Simulation summary

HSEsol gives SnCdTe2 (P3m1, No. 156) (+3% biaxial strain in the (0001) plane, other dimensions held) a computed direct band gap of 0.441 eV.